Randomly placed In atoms on Si sites in nickel monosilicide (space group Pnma, No. 62) (c = 3.1/100 per lattice site, or 6% relative to Si sites only) was studied in PBEsol, where its d_min(In–In) equals 2.87 angstrom, its smallest separation between any indium atom and its nearest silicon neighbour equals 2.68 angstrom, its smallest separation between any indium atom and its nearest nickel neighbour equals 2.40 angstrom, its d_min(Si–Si) equals 2.54 angstrom, its smallest separation between any silicon atom and its nearest nickel neighbour equals 2.19 angstrom and its d_min(Ni–Ni) equals 2.47 angstrom.